How well do first-principles methods describe NiAs-type TiSb (P63/mmc)?

Lattice constant c: lab: 6.264 Å (B8_1); 6.306 Å (NiAs type) | calculated: GGA-PBEsol 6.21 Å; r2SCAN meta-GGA 6.166 Å; GGA-PBE 6.222 Å